Relaxed structures from a DFT study of one N2 molecule in amorphous SiOₓ with x = 1.5 (modelled as Si44O66)

They can include metastable forms, forms that only their symmetry keeps from distorting, and reference structures, such as a clean host or a free molecule. Many lattices were held, and may come from another functional. Learned potentials proposed many of the starting structures, and made any amorphous part.

A cell of the film with one added N2 (2 N, 66 O and 44 Si atoms), relaxed in r2SCAN+rVV10:
112
Lattice="12.0841 -0.2065 0.1246 -0.2069 12.0452 -0.0414 0.1246 -0.0413 11.9298" pbc="T T T"
Si 6.671 8.341 0.124
O 4.614 4.927 0.262
Si 9.635 11.211 0.498
Si 4.139 3.419 0.589
Si 3.229 8.517 0.683
O 10.541 3.861 0.924
Si 8.789 8.268 1.048
O 2.598 3.453 1.08
Si 0.686 7.173 1.177
O 9.418 9.764 1.185
O 1.096 5.619 1.291
O 9.841 0.318 1.64
O 1.934 8.119 1.578
O 5.105 2.938 1.803
Si 5.215 8.762 1.799
Si 1.677 4.333 2.084
O 11.517 7.276 2.257
Si 10.874 3.311 2.45
O 5.602 10.225 2.409
O 0.422 3.383 2.499
O 8.908 7.603 2.525
O 5.56 7.531 2.812
Si 10.037 1.194 2.978
Si 5.618 3.335 3.32
Si 10.263 7.121 3.293
O 3.598 11.716 3.312
O 5.913 4.964 3.465
Si 5.105 11.17 3.601
O 8.613 1.524 3.667
O 6.298 0.371 3.831
Si 5.273 6.4 3.914
O 10.89 0.29 4.022
Si 2.638 4.957 4.082
Si 10.245 4.953 4.091
O 3.662 6.256 4.064
Si 7.094 1.758 4.18
O 1.095 11.762 4.163
N 1.534 8.217 4.341
N 2.224 9.086 4.386
Si 2.792 0.244 4.487
O 2.783 1.853 4.454
O 10.582 8.088 4.549
Si 3.78 3.103 4.783
O 11.57 5.139 5.036
O 5.061 10.273 4.961
Si 11.753 11.759 5.03
O 9.034 4.569 5.149
O 5.895 6.928 5.297
Si 0.909 4.992 5.577
O 11.312 10.343 5.648
O 3.152 11.822 5.909
Si 10.747 8.858 5.957
O 0.081 0.966 6.158
O 0.803 3.514 6.247
Si 4.359 10.806 6.342
O 10.335 2.647 6.402
O 4.08 3.2 6.393
Si 7.172 2.235 6.512
Si 9.034 3.639 6.504
O 1.219 6.081 6.716
O 7.915 10.487 6.818
Si 11.817 2.211 6.886
Si 6.203 7.193 6.85
O 11.807 8.077 6.948
O 7.646 7.899 6.987
Si 8.737 9.097 7.143
O 5.512 11.648 7.125
O 2.36 8.365 7.248
O 7.909 0.996 7.34
Si 1.012 7.498 7.435
Si 5.112 2.872 7.619
O 6.314 5.752 7.556
O 5.024 8.044 7.58
Si 7.053 11.608 7.614
Si 3.748 9.06 7.698
O 9.233 4.497 7.877
O 11.937 2.097 8.487
O 4.411 1.818 8.659
Si 5.796 4.77 8.74
O 0.872 7.132 8.999
O 10.932 10.397 9.132
O 3.574 9.602 9.218
O 7.063 11.396 9.212
Si 9.607 9.382 9.285
Si 8.699 4.721 9.395
O 7.142 4.294 9.559
Si 0.433 1.675 9.74
O 4.774 5.608 9.698
O 8.806 6.314 9.67
O 2.042 1.947 9.871
Si 3.609 1.54 10.042
O 1.252 10.649 10.042
Si 11.901 11.211 10.171
Si 9.94 7.308 10.303
Si 2.845 10.526 10.33
Si 7.869 10.511 10.296
O 3.706 -0.039 10.382
O 9.599 3.868 10.441
Si 12.048 6.473 10.376
O 12.011 4.868 10.701
O 6.78 9.452 10.882
O 11.717 2.281 11.034
O 4.316 2.404 11.228
Si 4.874 6.162 11.218
Si 10.995 3.715 11.261
O 6.332 6.856 11.414
O 8.5 11.487 11.44
O 0.562 7.452 11.548
O 3.709 7.238 11.571
O 11.175 11.122 11.635
O 3.063 9.825 11.763
O 9.767 7.309 11.942

A cell of the film with one added N2 (2 N, 66 O and 44 Si atoms), relaxed in r2SCAN+rVV10:
112
Lattice="12.0841 -0.2065 0.1246 -0.2069 12.0452 -0.0414 0.1246 -0.0413 11.9298" pbc="T T T"
Si 6.731 8.31 0.125
O 4.618 4.903 0.27
Si 9.661 11.21 0.473
Si 4.179 3.385 0.601
Si 3.271 8.508 0.67
O 10.609 3.911 0.893
Si 8.865 8.243 1.01
O 2.647 3.387 1.121
O 9.483 9.745 1.136
O 1.208 5.594 1.235
Si 0.776 7.147 1.17
O 9.875 0.309 1.621
O 2.009 8.098 1.612
O 5.167 2.927 1.806
Si 5.257 8.782 1.776
Si 1.728 4.316 2.083
O 11.603 7.203 2.255
O 5.589 10.276 2.347
Si 10.903 3.328 2.415
O 0.448 3.402 2.497
O 9.001 7.58 2.484
O 5.58 7.582 2.833
Si 10.054 1.214 2.941
Si 5.641 3.357 3.327
Si 10.337 7.096 3.278
O 3.576 11.73 3.282
O 5.904 4.994 3.448
O 8.624 1.545 3.619
Si 5.09 11.203 3.553
N 8.343 10.478 3.737
O 6.276 0.409 3.805
Si 5.28 6.434 3.915
O 10.939 0.37 4.006
Si 10.264 4.939 4.076
Si 2.665 4.981 4.088
O 3.667 6.298 4.07
Si 7.116 1.772 4.171
N 7.984 9.547 4.23
O 1.109 11.744 4.177
Si 2.796 0.258 4.48
O 2.795 1.868 4.454
O 10.684 8.074 4.521
Si 3.799 3.115 4.79
O 5.046 10.281 4.899
O 11.584 5.116 5.03
Si 11.761 11.779 5.02
O 9.048 4.549 5.125
O 5.922 6.934 5.298
Si 0.927 4.992 5.571
O 11.252 10.375 5.611
Si 10.779 8.859 5.929
O 3.178 11.829 5.892
O 0.112 0.961 6.166
O 0.847 3.506 6.224
Si 4.389 10.809 6.306
O 10.375 2.648 6.392
O 4.119 3.185 6.399
Si 7.216 2.216 6.51
Si 9.067 3.632 6.489
O 1.198 6.078 6.723
Si 11.856 2.215 6.877
Si 6.236 7.186 6.852
O 11.864 8.123 6.925
O 7.95 10.468 6.853
O 7.686 7.873 7.007
O 2.42 8.354 7.13
Si 8.776 9.072 7.141
O 5.554 11.641 7.078
O 7.946 0.98 7.352
Si 1.062 7.524 7.399
O 6.33 5.739 7.546
Si 5.161 2.857 7.618
O 5.066 8.05 7.581
Si 7.078 11.594 7.62
Si 3.783 9.058 7.652
O 9.27 4.509 7.847
O 11.985 2.126 8.478
O 4.477 1.796 8.663
Si 5.846 4.758 8.742
O 0.964 7.209 8.982
O 10.953 10.44 9.095
O 3.558 9.591 9.169
O 7.051 11.376 9.218
Si 9.651 9.4 9.269
Si 8.761 4.74 9.371
O 7.206 4.312 9.554
O 8.884 6.335 9.636
Si 0.488 1.698 9.726
O 4.824 5.585 9.708
O 2.1 1.946 9.85
Si 3.66 1.519 10.038
O 1.265 10.658 10.018
Si 11.927 11.24 10.139
Si 0.056 6.721 10.226
Si 10.02 7.327 10.27
Si 2.855 10.51 10.302
Si 7.888 10.493 10.284
O 3.737 -0.063 10.37
O 9.674 3.892 10.409
O 12.086 4.904 10.656
O 6.828 9.401 10.862
O 11.793 2.318 11.024
O 4.361 2.371 11.237
Si 11.071 3.755 11.231
Si 4.909 6.137 11.229
O 6.371 6.816 11.449
O 8.504 11.469 11.438
O 0.649 7.462 11.546
O 3.75 7.223 11.564
O 11.192 11.153 11.597
O 3.066 9.793 11.728
O 9.851 7.291 11.909

A cell of the film with one added N2 (2 N, 66 O and 44 Si atoms), relaxed in r2SCAN+rVV10:
112
Lattice="12.1691 0.0529 -0.1121 0.053 12.0625 -0.1557 -0.1116 -0.1557 11.8774" pbc="T T T"
Si 7.682 4.591 -0.11
O 2.26 6.063 0.059
O 0.733 0.686 0.162
O 2.813 11.127 0.307
O 3.142 1.635 0.661
O 5.543 7.322 0.724
Si 1.849 7.513 0.668
O 0.236 7.681 0.742
O 8.699 10.945 0.799
Si 2.109 0.453 1.017
Si 11.271 6.596 0.973
O 6.885 0.924 1.227
O 7.692 4.872 1.482
O 12.109 5.327 1.583
Si 7.886 11.903 1.809
N 11.833 10.364 1.937
O 10.168 7.101 2.044
O 2.453 7.661 2.169
Si 5.479 7.047 2.34
O 1.857 0.425 2.621
O 6.936 10.903 2.644
O 8.932 0.649 2.826
N 11.317 9.817 2.756
O 2.413 5.122 2.858
Si 7.278 5.613 2.883
Si 3.292 6.518 3.002
O 5.695 8.531 3.043
O 8.312 8.643 3.002
Si 0.777 5.114 3.074
Si 9.067 7.204 3.254
O 10.877 2.434 3.415
Si 6.977 9.469 3.392
O 0.491 6.48 3.922
Si 9.848 1.289 3.974
O 6.81 4.442 3.952
Si 12.086 3.338 4.071
Si 1.733 0.833 4.205
O 1.258 2.388 4.343
O 10.743 0.105 4.642
O 3.417 6.844 4.59
O 3.179 0.749 4.939
O 8.835 1.954 5.039
O 5.042 2.622 4.963
O 7.022 9.824 4.963
Si 6.002 3.91 5.264
Si 0.263 7.211 5.346
O 0.827 8.747 5.279
Si 10.102 7.173 5.367
Si 0.054 11.965 5.396
O 5.611 0.038 5.492
O 11.562 3.851 5.52
Si 4.538 1.238 5.665
O 5.115 5.152 5.819
O 9.678 5.682 5.941
Si 4.21 6.502 5.976
Si 6.365 10.813 6.078
O 5.18 7.765 6.312
O 9.484 8.355 6.32
O 7.058 3.374 6.374
Si 0.585 9.938 6.369
Si 8.382 2.449 6.509
O 1.108 6.431 6.494
Si 10.541 4.484 6.606
O 11.99 0.937 6.756
O 9.541 3.353 7.161
Si 5.151 9.149 7.244
O 1.971 10.261 7.169
O 4.369 1.429 7.281
O 11.663 9.462 7.356
O 9.383 10.778 7.391
O 8.165 1.175 7.469
Si 2.417 6.51 7.477
Si 10.055 9.296 7.531
Si 7.981 11.638 7.557
O 11.39 5.063 7.839
O 3.094 3.528 8.137
Si 2.995 9.445 8.15
O 1.992 1.107 8.273
Si 0.386 1.197 8.347
O 2.39 7.931 8.307
Si 3.349 1.956 8.423
O 12.078 2.704 8.714
Si 2.329 4.753 8.967
Si 0.066 4.235 9.107
O 7.763 8.04 9.138
Si 6.262 8.667 9.227
O 12.013 0.212 9.333
Si 9.348 8.238 9.479
O 3.018 10.129 9.634
O 9.991 6.788 9.782
Si 7.384 11.356 9.806
O 3.842 1.775 9.953
O 5.344 7.588 10.018
O 6.345 10.085 10.038
O 11.524 4.692 10.385
O 6.577 0.632 10.48
Si 12.049 11.716 10.689
O 9.514 9.149 10.828
O 0.623 10.219 10.769
Si 10.306 5.639 10.894
Si 3.32 5.192 11.037
O 6.513 5.387 10.996
Si 2.204 9.943 11.028
O 9.014 4.698 11.117
O 10.516 11.589 11.13
Si 5.277 6.439 11.155
Si 9.159 10.71 11.17
Si 4.076 2.184 11.524
O 7.225 2.885 11.556
O 2.396 8.443 11.56
O 3.809 3.778 11.717
Si 6.306 1.574 11.773

A cell of the film with one added N2 (2 N, 66 O and 44 Si atoms), relaxed in r2SCAN+rVV10:
112
Lattice="12.1691 0.0529 -0.1121 0.053 12.0625 -0.1557 -0.1116 -0.1557 11.8774" pbc="T T T"
Si 7.699 4.574 -0.115
O 2.254 6.078 0.021
O 0.721 0.703 0.138
O 2.805 11.157 0.313
O 3.135 1.66 0.639
O 5.543 7.3 0.712
Si 1.865 7.519 0.666
O 0.256 7.719 0.753
O 8.702 10.952 0.794
Si 2.095 0.489 1.002
Si 11.287 6.635 0.972
O 6.871 0.917 1.219
O 7.709 4.836 1.481
O 12.122 5.356 1.567
Si 7.873 11.897 1.804
O 10.197 7.137 2.057
O 2.48 7.61 2.165
Si 5.498 7.01 2.324
O 1.817 0.503 2.6
O 6.924 10.883 2.627
O 8.901 0.647 2.837
O 2.408 5.082 2.855
Si 7.304 5.602 2.87
Si 3.31 6.461 2.995
O 5.728 8.49 3.024
O 8.34 8.655 3.033
Si 0.77 5.11 3.064
Si 9.08 7.205 3.254
O 10.845 2.434 3.419
Si 6.983 9.458 3.39
N 2.953 10.053 3.549
O 0.504 6.466 3.931
Si 9.84 1.266 3.976
O 6.848 4.457 3.969
Si 12.048 3.352 4.063
Si 1.721 0.874 4.196
O 1.221 2.414 4.368
N 3.635 9.862 4.407
O 10.76 0.077 4.603
O 3.435 6.8 4.581
O 3.177 0.819 4.911
O 5.073 2.64 4.956
O 6.992 9.826 4.958
O 8.845 1.904 5.075
Si 6.032 3.923 5.275
Si 0.245 7.197 5.35
O 0.756 8.75 5.258
Si 10.085 7.153 5.382
Si 0.063 11.967 5.381
O 5.593 0.043 5.476
O 11.525 3.89 5.501
Si 4.543 1.263 5.649
O 5.145 5.159 5.841
O 9.632 5.684 5.987
Si 4.22 6.498 5.982
Si 6.343 10.821 6.072
O 5.17 7.776 6.314
O 9.482 8.362 6.31
O 7.081 3.376 6.384
Si 0.57 9.938 6.362
Si 8.388 2.432 6.532
O 1.11 6.46 6.507
Si 10.521 4.486 6.62
O 11.98 0.945 6.741
O 9.554 3.331 7.18
Si 5.147 9.158 7.249
O 1.966 10.231 7.154
O 4.373 1.443 7.266
O 11.651 9.48 7.36
O 9.364 10.779 7.383
O 8.146 1.174 7.506
Si 2.423 6.516 7.484
Si 10.045 9.301 7.526
Si 7.96 11.632 7.558
O 11.392 5.054 7.842
O 3.083 3.532 8.111
O 1.993 1.107 8.248
Si 2.993 9.446 8.158
Si 0.386 1.193 8.332
O 2.408 7.925 8.333
Si 3.346 1.963 8.403
O 12.079 2.692 8.729
Si 2.325 4.749 8.955
Si 0.066 4.228 9.111
O 7.766 8.033 9.13
Si 6.264 8.657 9.222
O 12.028 0.187 9.308
Si 9.348 8.238 9.473
O 2.999 10.147 9.636
O 9.998 6.792 9.776
Si 7.37 11.342 9.806
O 3.839 1.795 9.936
O 5.354 7.566 10.004
O 6.342 10.065 10.053
O 11.534 4.7 10.39
O 6.556 0.617 10.474
Si 12.046 11.715 10.673
O 9.511 9.15 10.822
O 0.618 10.217 10.796
Si 10.319 5.653 10.897
Si 3.32 5.194 11.018
O 6.52 5.365 10.998
Si 2.205 9.958 11.042
O 9.03 4.707 11.125
Si 5.284 6.419 11.141
O 10.511 11.594 11.108
Si 9.156 10.711 11.164
Si 4.079 2.199 11.507
O 7.249 2.866 11.538
O 2.425 8.467 11.587
O 3.815 3.79 11.711
Si 6.306 1.57 11.762

A cell of the film with one added N2 (2 N, 66 O and 44 Si atoms), relaxed in r2SCAN+rVV10:
112
Lattice="12.1691 0.0529 -0.1121 0.053 12.0625 -0.1557 -0.1116 -0.1557 11.8774" pbc="T T T"
Si 7.7 4.615 -0.062
O 0.744 0.705 0.139
O 2.252 6.069 0.063
O 2.816 11.138 0.289
O 3.15 1.647 0.658
Si 1.847 7.521 0.679
O 5.465 7.382 0.76
O 0.236 7.697 0.764
O 8.67 10.938 0.792
Si 2.115 0.464 1
Si 11.272 6.608 0.985
O 6.859 0.919 1.222
O 7.798 4.884 1.526
O 12.11 5.331 1.582
Si 7.871 11.905 1.803
O 10.175 7.114 2.061
O 2.46 7.661 2.177
Si 5.475 7.057 2.365
O 1.841 0.418 2.6
O 6.93 10.914 2.66
O 8.935 0.658 2.788
O 2.417 5.126 2.867
Si 7.295 5.628 2.894
Si 3.291 6.523 3.023
O 8.332 8.673 3.003
Si 0.779 5.107 3.072
O 5.714 8.525 3.092
Si 9.072 7.23 3.266
O 10.902 2.405 3.416
Si 6.991 9.481 3.409
Si 9.869 1.25 3.945
O 6.807 4.433 3.925
O 0.484 6.464 3.928
Si 12.103 3.321 4.069
Si 1.733 0.819 4.189
O 1.283 2.381 4.336
O 10.76 0.042 4.582
O 3.408 6.863 4.61
O 3.179 0.706 4.918
O 5.019 2.594 4.917
O 8.863 1.888 5.03
O 7.054 9.831 4.98
Si 5.986 3.876 5.216
O 0.809 8.749 5.245
Si 0.26 7.21 5.343
Si 10.105 7.17 5.371
Si 0.057 11.947 5.371
O 5.61 0.023 5.506
O 11.583 3.828 5.522
Si 4.528 1.218 5.647
O 5.097 5.12 5.767
O 9.69 5.656 5.885
Si 4.213 6.479 5.981
Si 6.367 10.801 6.094
O 7.046 3.307 6.304
O 5.205 7.722 6.347
O 9.481 8.321 6.358
Si 0.594 9.93 6.351
Si 8.385 2.413 6.476
O 1.107 6.445 6.497
Si 10.539 4.468 6.583
O 11.963 0.922 6.73
O 9.527 3.341 7.123
O 1.985 10.234 7.147
O 4.346 1.437 7.259
Si 5.163 9.125 7.255
O 11.671 9.458 7.34
O 9.389 10.77 7.378
O 8.169 1.164 7.467
Si 2.417 6.499 7.479
Si 10.066 9.292 7.537
Si 7.988 11.628 7.562
O 11.365 5.059 7.827
O 3.075 3.524 8.14
Si 3.001 9.43 8.145
O 1.968 1.104 8.247
N 7.503 5.45 8.181
Si 0.361 1.193 8.321
N 6.411 5.315 8.345
O 2.403 7.915 8.316
Si 3.327 1.951 8.408
O 12.055 2.702 8.688
Si 2.311 4.75 8.967
Si 0.044 4.233 9.095
O 7.779 8.12 9.194
O 11.992 0.211 9.316
Si 6.262 8.708 9.263
Si 9.374 8.269 9.502
O 3.005 10.125 9.623
O 10.001 6.812 9.794
Si 7.4 11.377 9.81
O 3.824 1.755 9.938
O 6.318 10.142 10.048
O 5.363 7.624 10.065
O 11.509 4.692 10.377
O 6.629 0.68 10.467
Si 12.044 11.732 10.68
O 9.571 9.174 10.848
O 0.614 10.232 10.772
Si 10.304 5.651 10.897
Si 3.31 5.206 11.031
Si 2.197 9.947 11.021
O 8.997 4.722 11.095
O 6.501 5.435 11.132
Si 5.253 6.477 11.2
Si 9.172 10.724 11.181
O 10.519 11.623 11.158
Si 4.075 2.187 11.501
O 7.213 2.917 11.603
O 2.386 8.451 11.564
O 3.808 3.782 11.684
Si 6.307 1.591 11.771

A cell of the film with one added N2 (2 N, 66 O and 44 Si atoms), relaxed in r2SCAN+rVV10:
112
Lattice="12.1691 0.0529 -0.1121 0.053 12.0625 -0.1557 -0.1116 -0.1557 11.8774" pbc="T T T"
Si 7.743 4.567 -0.058
O 2.34 6.041 0.083
O 0.719 0.616 0.196
O 2.835 11.092 0.311
O 3.113 1.607 0.579
O 5.598 7.307 0.748
Si 1.92 7.5 0.672
O 0.309 7.684 0.745
O 8.802 10.98 0.826
Si 2.123 0.417 1.012
Si 11.332 6.613 0.981
O 6.894 0.881 1.192
O 7.771 4.84 1.536
O 12.163 5.334 1.581
Si 7.931 11.916 1.809
O 10.25 7.135 2.064
O 2.526 7.662 2.172
N 4.934 3.725 2.253
Si 5.547 7.037 2.365
O 1.911 0.409 2.622
N 4.601 2.708 2.56
O 7 10.899 2.646
O 8.927 0.717 2.837
O 2.46 5.132 2.868
Si 7.363 5.617 2.922
Si 3.357 6.518 3.013
O 8.396 8.663 3.026
Si 0.824 5.124 3.075
O 5.776 8.524 3.059
Si 9.139 7.217 3.265
O 10.901 2.463 3.445
Si 7.05 9.473 3.405
O 0.536 6.49 3.918
Si 9.894 1.288 3.98
Si 12.137 3.348 4.074
O 6.969 4.482 4.061
Si 1.807 0.842 4.205
O 1.307 2.39 4.312
O 10.824 0.074 4.551
O 3.491 6.823 4.604
O 3.272 0.812 4.907
O 7.093 9.83 4.976
O 8.918 1.896 5.113
O 5.183 2.657 5.076
O 0.833 8.766 5.249
Si 0.309 7.218 5.342
Si 6.143 3.946 5.363
Si 10.155 7.154 5.387
Si 0.099 11.966 5.381
O 5.685 0.039 5.477
O 11.663 3.859 5.541
Si 4.629 1.248 5.671
O 5.229 5.182 5.884
O 9.74 5.654 5.947
Si 4.292 6.516 5.994
Si 6.436 10.825 6.084
O 5.244 7.798 6.303
O 9.538 8.324 6.356
Si 0.624 9.941 6.363
O 7.194 3.398 6.467
O 1.181 6.458 6.479
Si 8.491 2.429 6.578
Si 10.629 4.481 6.621
O 11.942 0.934 6.736
O 2.023 10.244 7.148
O 9.671 3.326 7.2
O 4.439 1.393 7.284
Si 5.206 9.169 7.252
O 11.72 9.453 7.364
O 9.443 10.755 7.41
O 8.253 1.166 7.547
Si 2.484 6.515 7.469
Si 10.116 9.273 7.557
Si 8.048 11.622 7.582
O 11.47 5.088 7.848
O 2.004 1.147 8.095
Si 3.046 9.446 8.142
O 3.192 3.52 8.174
Si 0.409 1.209 8.299
O 2.455 7.927 8.314
Si 3.38 1.927 8.378
O -0.047 2.655 8.825
Si 2.391 4.759 8.95
Si 0.127 4.238 9.116
O 7.802 8.058 9.123
Si 6.294 8.661 9.24
O -0.032 0.156 9.428
Si 9.382 8.215 9.501
O 3.058 10.132 9.626
O 9.985 6.749 9.804
Si 7.418 11.326 9.817
O 3.815 1.62 9.901
O 5.402 7.562 10.034
O 6.358 10.075 10.062
O 6.639 0.636 10.441
O 11.582 4.695 10.393
Si 12.093 11.681 10.656
O 0.662 10.18 10.751
Si 10.35 5.617 10.92
O 9.528 9.112 10.863
Si 3.374 5.186 11.012
O 6.603 5.392 11.043
Si 2.246 9.916 11.017
O 10.543 11.556 11.022
O 9.087 4.64 11.177
Si 5.345 6.418 11.181
Si 9.191 10.685 11.177
Si 4.072 2.107 11.436
O 2.46 8.415 11.54
O 7.219 2.879 11.596
O 3.81 3.705 11.56
Si 6.319 1.546 11.745

A cell of the film with one added N2 (2 N, 66 O and 44 Si atoms), relaxed in r2SCAN+rVV10:
112
Lattice="12.1691 0.0529 -0.1121 0.053 12.0625 -0.1557 -0.1116 -0.1557 11.8774" pbc="T T T"
Si 6.385 1.756 -0.066
Si 7.606 4.633 -0.088
O 2.182 6.066 0.112
O 0.718 0.639 0.207
O 2.815 11.114 0.354
O 3.112 1.63 0.712
N 10.071 2.669 0.737
Si 1.803 7.527 0.72
O 5.477 7.347 0.77
O 0.194 7.727 0.796
O 8.643 10.962 0.84
Si 11.223 6.644 1.014
Si 2.096 0.433 1.064
O 6.868 0.974 1.276
O 7.615 4.895 1.507
O 12.045 5.36 1.623
Si 7.839 11.922 1.853
O 10.126 7.152 2.09
O 2.406 7.667 2.222
Si 5.424 7.068 2.385
O 1.82 0.402 2.666
O 6.871 10.923 2.672
O 8.893 0.636 2.885
O 2.356 5.127 2.892
Si 7.225 5.633 2.915
Si 3.241 6.518 3.049
O 8.259 8.666 3.047
Si 0.72 5.121 3.109
O 5.64 8.551 3.091
Si 9.015 7.227 3.292
Si 6.922 9.493 3.43
O 10.852 2.4 3.509
Si 9.817 1.25 4.038
O 6.761 4.46 3.986
O 0.442 6.475 3.977
Si 12.056 3.334 4.121
Si 1.696 0.833 4.247
O 1.239 2.395 4.371
O 3.366 6.831 4.639
O 10.713 0.047 4.675
O 3.142 0.749 4.98
O 4.997 2.635 5.008
O 6.982 9.854 5
O 8.803 1.899 5.112
Si 5.964 3.92 5.302
O 0.762 8.76 5.314
Si 0.212 7.219 5.394
Si 10.051 7.179 5.409
Si 0.022 11.96 5.444
O 5.573 0.059 5.545
O 11.548 3.866 5.569
Si 4.493 1.252 5.711
O 5.079 5.156 5.871
O 9.637 5.68 5.968
Si 4.168 6.502 6.023
Si 6.324 10.83 6.124
O 5.141 7.77 6.341
O 7.03 3.379 6.398
O 9.433 8.357 6.37
Si 0.544 9.94 6.422
O 1.063 6.457 6.548
Si 8.345 2.446 6.559
Si 10.506 4.49 6.641
O 11.94 0.944 6.798
O 9.511 3.353 7.192
O 1.929 10.249 7.23
O 4.309 1.442 7.326
Si 5.115 9.153 7.274
O 11.611 9.47 7.402
O 9.34 10.798 7.414
O 8.11 1.196 7.547
Si 2.375 6.514 7.529
Si 10.002 9.314 7.571
Si 7.937 11.653 7.607
O 11.341 5.072 7.881
O 3.03 3.53 8.194
Si 2.972 9.439 8.194
O 1.935 1.106 8.331
Si 0.328 1.201 8.395
O 2.364 7.928 8.369
Si 3.292 1.959 8.474
O 12.022 2.709 8.76
Si 2.266 4.758 9.018
Si 0.003 4.242 9.156
O 7.701 8.006 9.161
Si 6.214 8.668 9.263
O 11.953 0.211 9.379
Si 9.28 8.242 9.507
O 3.039 10.121 9.678
O 9.981 6.816 9.781
Si 7.358 11.361 9.854
O 3.797 1.776 10.002
O 5.272 7.614 10.061
O 6.327 10.082 10.076
O 11.452 4.708 10.43
O 6.548 0.632 10.538
Si 12.036 11.679 10.721
O 0.642 10.203 10.776
Si 10.254 5.689 10.924
O 9.407 9.11 10.887
O 6.412 5.405 11.028
O 8.922 4.803 11.135
Si 3.247 5.201 11.091
Si 2.217 9.932 11.067
Si 5.191 6.468 11.201
Si 9.119 10.684 11.223
O 10.524 11.477 11.196
Si 4.035 2.194 11.57
O 7.174 2.921 11.557
O 2.388 8.433 11.609
N 10.479 2.225 11.675
O 3.745 3.785 11.761

A cell of the film with one added N2 (2 N, 66 O and 44 Si atoms), relaxed in r2SCAN+rVV10:
112
Lattice="11.8016 -0.0292 0.0445 -0.0291 11.7264 -0.1155 0.044 -0.115 11.9625" pbc="T T T"
Si 2.708 10.79 -0.053
O 5.686 7.788 0.26
O 8.394 2.547 0.438
O 10.655 1.219 0.536
Si 2.442 7.64 0.48
Si 4.553 6.673 0.616
O 10.438 5.01 0.7
O 7.783 5.107 0.726
Si 7.207 3.578 0.813
Si 9.145 5.953 0.986
O 8.884 9.572 1.011
O 6.415 11.428 0.971
Si 11.02 0.925 2.075
Si 2.108 11.526 2.124
O 0.808 0.755 2.161
O 4.798 6.102 2.151
O 9.217 6.483 2.517
Si 9.149 10.109 2.508
Si 6.25 10.985 2.535
O 10.223 11.322 2.492
Si 1.491 7.662 2.64
O 5.355 9.6 2.604
O 11.721 7.199 2.717
O 3.363 0.652 2.906
O 10.562 2.218 2.946
Si 6.676 3.051 2.973
O 7.738 10.641 3.116
O 5.263 2.315 3.197
O 7.918 2.045 3.405
O 2.493 6.596 3.434
Si 10.26 7.355 3.41
O 9.764 8.907 3.412
Si 4.137 6.683 3.542
Si 4.813 0.816 3.622
N 1.818 3.492 3.621
Si 1.825 9.765 3.642
Si 4.702 8.889 3.927
Si 9.388 2.429 4.042
O 6.699 4.308 4.012
O 3.328 9.683 4.345
O 9.238 3.998 4.523
N 2.226 3.304 4.638
O 0.744 10.121 4.807
O 4.643 5.913 4.87
O 10.361 6.81 4.918
O 4.654 0.711 5.231
Si 7.773 4.333 5.202
O 5.731 9.063 5.167
O 11.186 0.478 5.826
Si 9.76 1.225 5.934
O 8.557 0.128 6.025
O 7.774 5.741 5.971
Si 0.312 10.987 6.121
O 7.496 3.16 6.323
Si 4.327 5.687 6.437
Si 10.71 6.583 6.487
O 2.724 5.861 6.59
O 0.073 5.48 6.651
Si 6.073 9.622 6.663
Si 4.298 0.432 6.792
O 4.801 4.186 6.814
O 9.283 9.515 6.893
Si 8.106 10.638 6.889
O 11.371 7.945 7.075
O 4.973 10.755 7.132
O 9.704 2.17 7.286
Si 2.037 0.356 7.405
Si 8.604 5.972 7.379
O 5.093 6.701 7.449
Si 10.836 9.451 7.431
Si 1.467 5.368 7.499
O 1.448 1.894 7.562
O 4.891 1.68 7.684
Si 8.358 3 7.71
Si 4.372 3.193 8.035
Si 6.183 7.739 8.079
O 8.669 4.531 8.185
O 7.686 7.055 8.173
Si 2.044 3.241 8.338
O 7.996 11.231 8.403
O 7.572 2.136 8.834
O 1.48 6.414 8.754
O 2.037 11.386 8.788
O 5.068 3.775 9.393
Si 7.765 0.69 9.572
O 5.854 8.146 9.622
Si 10.966 9.504 9.747
Si 0.649 6.74 10.095
O 0.06 8.229 10.087
O 11.296 5.563 10.251
O 11.704 10.835 10.329
Si 1.391 11.537 10.279
O 9.52 9.303 10.446
O 6.499 0.279 10.491
O 9.106 0.783 10.468
Si 1.887 2.902 10.674
O 10.353 3.096 10.731
O 1.325 1.385 10.792
Si 4.78 3.834 10.986
Si 6.38 8.668 11.091
O 3.393 3.045 11.305
Si 11.207 4.345 11.324
O 1.619 6.644 11.377
Si 9.661 1.854 11.527
O 4.688 5.364 11.487
Si 5.837 10.954 11.456
O 4.24 11.226 11.509
O 0.904 3.835 11.585
Si 8.665 8.587 11.621
O 6.032 3.174 11.752
O 9.219 7.082 11.914
O 2.726 9.04 11.872
